First-principles data

Q: What does ωB97X-D3(BJ) give for the TS of the protolysis IrF6(g) + HI(g) → IrF5I(g) + HF(g) (quartet path, step 1 of 2)?
A: The magnitude of the imaginary frequency is 179 cm-1, the F-I distance (additional bond between the two reactants) is 2.40 Å, the F-I Mayer bond order (additional bond between the two reactants) is 0.34, the total Hirshfeld charge on the first reactant's atoms is -0.57 e and the net spin population on the first reactant's atoms is 2.26.

Task: estimate the transition-state theory with Eckart tunneling on PBE0-D3(BJ)//ωB97X-D3(BJ) result for the gas-phase reaction MoOF4 + HOSiH2OSiH2OH → MoO(OSiH2OSiH2OH)F3 + HF (path: proton relay through the neighboring OH; second reactant: a molecular model of a pair of neighbouring silanols; surface modeled: silica) (remark: not checked against measurements; the direct proton transfer may be lower; overstated, as the saddle lies below the reactants).
Answer: log10 of the rate constant in cm³ molecule⁻¹ s⁻¹ (100 °C, high-pressure limit) -15.7, log10 of the rate constant in cm³ molecule⁻¹ s⁻¹ (200 °C, high-pressure limit) -15.9, log10 of the rate constant in cm³ molecule⁻¹ s⁻¹ (300 °C, high-pressure limit) -16.0 and log10 of the rate constant in cm³ molecule⁻¹ s⁻¹ (400 °C, high-pressure limit) -16.1

Task: estimate the rev-vdW-DF2 result for Ru(10-15) with adsorbed CH2C(C)O.
Answer: net Bader charge on the adsorbate -1.02 e, work function change on adsorption (one adsorbate per 1.35 nm²) 0.04 eV and highest harmonic wavenumber of the adsorbate 3086 cm-1

Task: estimate the HSE06 hybrid DFT result for polar orthorhombic (Pca21) ZrO2 with Mg on 3.12% of the cation sites and compensating vacancies on 1.56% of the O sites (stress-free, one quasi-random Zr31MgO63 cell, single domain, axis 1 the long one and 3 along the polarization as counted from fluorite) (remark: not checked against measurements).
Answer: piezoelectric constant d33 -1.3 pm/V, piezoelectric constant d31 -4.3 pm/V, piezoelectric constant d32 -2.7 pm/V, piezoelectric constant d15 -4.3 pm/V, piezoelectric constant d24 7.5 pm/V and piezoelectric constant d33,f of a clamped film (along c) -3.21 pm/V

Task: estimate the r2SCAN meta-GGA result for Tc on Al's site in wurtzite AlN (P63mc) (in its lowest form at each charge) (remark: not checked against measurements).
Answer: lowest principal value of the elastic dipole (positive if it expands the crystal) (charge +2, Fermi level at the valence band top) 1.4 eV, middle principal value of the elastic dipole (positive if it expands the crystal) (charge +2, Fermi level at the valence band top) 1.4 eV and highest principal value of the elastic dipole (positive if it expands the crystal) (charge +2, Fermi level at the valence band top) 15.1 eV

Q: What does PBEsol on HSE06 geometries give for F on N's site next to a vacancy of Ga in wurtzite GaN (P63mc) (charge +1, spin 1, about Cs symmetry, nucleus: Ga with 4 N at 1.93 to 1.95 Å, 1.93 Å from the atom with the most spin, mean of 2 alike) (remark: the ground state is unsure; the isotropic part lacks core polarization)?
A: The isotropic ⁶⁹Ga hyperfine coupling a is -41.5 MHz and the axial ⁶⁹Ga hyperfine coupling b (A∥ = a + 2b) is 0.89 MHz.

Q: What does r2SCAN meta-GGA give for Mo_i in ceria (CeO2) (remark: the spin is unsure; a lower state may be missing)?
A: The unpaired electrons (charge +6) is 0.0, the unpaired electrons (charge +4) is 2, the unpaired electrons (charge +2) is 0.0 and the local moment on the Mo atom (charge +4, in its PAW sphere) is 1.39 μB.

Task: estimate the r²SCAN+rVV10 result for 2L-HfS2 (antiparallel, AbC AcB → AbC BaC sliding) (in-plane lattice strained +4% along both axes, site letters run upward, cations lowercase and anions uppercase) (remark: not checked against measurements).
Answer: peak interlayer shear stress 246 MPa, 2D elastic constant C11 of one layer 71.2 N/m and 2D elastic constant C12 of one layer 7.5 N/m

Q: What does LDA on r²SCAN+rVV10 geometries give for a free-standing (100) film of 8 cation layers cut from tetragonal (P42/nmc) HfO2 (indexed on a 3.6 × 3.6 × 5.2 Å cell, with 1 HCl taken up on each face per 37 Å² cell) (remark: not checked against measurements; rough, as the bare film leaves this phase)?
A: The energy change from the bare film (per HCl taken up, negative if favorable) is -2.027 eV.

Q: What does r²SCAN+rVV10//rev-vdW-DF2 give for the reaction SiH2(CH3)2* → SiH2CH3* + CH3* on Ir(111) (remark: the same calculation in rev-vdW-DF2 missed its lab check; it probably has a faster way to split; no saddle was found on the path; a reactant or product has no intact minimum; further bonds break past the saddle)?
A: The energy of the proposed path's top relative to the gas-phase reactant is -0.42 eV.

Q: What does ωB97M-V//ωB97X-D3(BJ) give for the reactant complex of the gas-phase oxidative addition IrCp + SiH2Cl2 → IrH(SiHCl2)Cp (triplet electronic state) (remark: not checked against measurements; strong spin-orbit coupling is left out)?
A: The enthalpy at 298 K relative to the separated reactants is -105.1 kJ/mol.

Q: What does HSE06 on r²SCAN geometries give for a Zn atom (bonded to 4 O; 2.90 Å from the defect) at interstitial H (charge -1; as a hydroxyl; nearest metals Zn at 2.4 Å, In at 2.5 Å, Zn at 2.7 Å, Zn at 2.7 Å and In at 2.9 Å) in amorphous In-Ga-Zn oxide (In:Ga:Zn = 2:1:2) (remark: such values missed their lab check; a learned potential made the glass; metals trap two of the electrons, and in HSE06 such forms are almost never as stable as charge +1; includes a lasting rearrangement of the glass)?
A: The quadrupole coupling C_Q of ⁶⁷Zn is -9.9 MHz.

Task: estimate the PBE0-D3(BJ)/SMD//B3LYP-D4 result for the reaction Si(SiH3)2(OH)-SiH3 + F⁻ (Si-Si cleavage, aqueous, Si cluster model) (1 M etchant, 6 more waters treated explicitly, associative channel) (remark: this method missed its lab check; the change with temperature is unreliable; rough, as its top isn't a saddle).
Answer: log10 of the Eyring rate per bond in s⁻¹ (80 °C, 1 mol/L of etchant) 1.1

Task: estimate the CCSD(T) with measured sublimation enthalpies and rev-vdW-DF2's formation energy of the solid result for the reaction Ni(PF3)4(g) + SiH3CH3(g) → NiSi(s) + 4 PF3(g) + H2(g) + CH4(g).
Answer: reaction enthalpy at 298 K 0.38 eV

Task: estimate the r2SCAN meta-GGA result for antipolar orthorhombic Pbca HfO2 with a lutetium cation fraction of 6.25% and a compensating oxygen-vacancy concentration of 1.56% of O sites (0 GPa, Hf30Lu2O63 quasirandom supercell, single configuration) (remark: not checked against measurements).
Answer: energy relative to the polar Pca21 phase -11.9 meV per formula unit

Task: estimate the r²SCAN+rVV10 result for the reaction MoOCl4 → MoCl4* + O* on OH-terminated disordered RuO2 layer on Ru(0001) at 3.8 OH/nm², modelling native ruthenium oxide (supercell area of 1.57 nm²) (remark: not checked against measurements; one patch of a glass that a learned potential made; the product is barely a minimum; the reference surface relaxed to a lower form; the surface rearranged as it relaxed).
Answer: reaction energy (from the separated reactants to the adsorbed products) -1.54 eV

Q: What does harmonic transition-state theory on optB88-vdW//rev-vdW-DF2 give for the decomposition of SiCl2F2* into SiClF2* and Cl* over Si/Ti-terminated TiSi2(131) in the C54 phase (lattice constants ordered a < b < c) (remark: the same calculation in rev-vdW-DF2 missed its lab check on barriers)?
A: The log10 of the forward rate constant in s⁻¹ (200 °C) is 10.9, the log10 of the forward rate constant in s⁻¹ (300 °C) is 11.1, the log10 of the forward rate constant in s⁻¹ (400 °C) is 11.4, the log10 of the backward rate constant in s⁻¹ (300 °C, per site at unit coverages) is -8.4 and the log10 of the reaction probability per collision from the gas (300 °C) is 0.0.

Task: estimate the transition-state theory on r²SCAN+rVV10 result for the reaction Si-H* + HfCp(OMe)3 → Si-OMe* + HfH(C5H5)(OMe)2 (HfCp(OMe)3 = (cyclopentadienyl)trimethoxohafnium) on Si(100)-(2×1), with one H on each dimer atom (1.18 nm² cell, gas at 10 Pa) (remark: not checked against measurements).
Answer: Arrhenius activation energy of desorption of the gaseous product (250 °C) 0.66 eV, log10 of the prefactor of desorption of the gaseous product in s⁻¹ (250 °C) 19.2 and log10 of the rate constant of desorption of the gaseous product in s⁻¹ (250 °C) 12.9

Task: estimate the r2SCAN meta-GGA result for C-doped Σ3 (111)[1-10] symmetric tilt grain boundary in bcc W (area per solute atom of 0.70 nm²) (remark: this method missed its lab check).
Answer: segregation energy from an interstitial site in bulk W (negative if bound) (most stable site) -3.19 eV

Q: What does B2GP-PLYP-D3(BJ)//ωB97X-D3(BJ) give for the gas-phase electron-impact dissociative ionization CF + e⁻ → F⁺ + C + 2e⁻ (remark: not checked against measurements)?
A: The thermochemical threshold energy at 0 K is 22.96 eV.

Task: estimate the HSE06 hybrid DFT result for interstitial Fe in alpha-Al2O3 (R-3c) (charge +1, spin 3/2, about Ci symmetry, nucleus: Al with 6 O at 1.84 to 1.98 Å, 3.69 Å from the atom with the most spin, mean of 2 alike) (remark: the isotropic part lacks core polarization).
Answer: principal ²⁷Al hyperfine value (smallest in size) 0.55 MHz, principal ²⁷Al hyperfine value (middle in size) 0.69 MHz and principal ²⁷Al hyperfine value (largest in size) 1.92 MHz

Task: estimate the RPBE//rev-vdW-DF2 result for CH3C(CH2)(CH3)N* dissociation to CH3C(CH2)CH3* + N* at the (321) surface of molybdenum.
Answer: activation barrier from the adsorbed reactant 0.87 eV

Q: What does r²SCAN+rVV10//rev-vdW-DF2 give for the reaction Co(Me-amd)2(g) + 2 SiH4(g) → CoSi2(s) + HMe-amd(g) + CH3NCNCH3(g) + 1/2 C2H4(g) + 4 H2(g) (HMe-amd: N,N'-dimethylacetamidine, Me-amd: N,N'-dimethylacetamidinate) (remark: this method missed its lab check, putting depositions too far uphill)?
A: The electronic reaction energy is -1.01 eV, the reaction free energy with each gas at 1 bar (200 °C) is -3.13 eV, the reaction free energy with each gas at 1 bar (300 °C) is -3.54 eV and the reaction free energy with each gas at 1 bar (400 °C) is -3.95 eV.

Q: What does r²SCAN ΔSCF on r²SCAN+rVV10 geometries give for a surface Al atom (bonded to 6 Ni and 2 Al, and to N of the adsorbate; 0.2 Å above the adsorbate-free surface's top heavy atom) beside intact adsorbed NH3 on bare NiAl(110) (coverage 1.08 per nm²) (remark: its lab check passed, but had no case like this)?
A: The core-level Al 2p3/2 binding-energy shift (relative to the substrate's own line) is 0.37 eV, the initial-state part of the Al 2p3/2 shift (relative to the substrate's own line) is 0.45 eV and the final-state (screening) part of the Al 2p3/2 shift (relative to the substrate's own line) is -0.08 eV.